DFT results

Q: What does HSE give for Ba₃Cu₄Sb₄ (C2/m)?
A: The computed band gap is 0.0 eV.

Task: estimate the HSEsol result for an ultrathin sheet of Nb₂O₁₁W₂ (R3̄m) (1L).
Answer: computed band gap 3.8 eV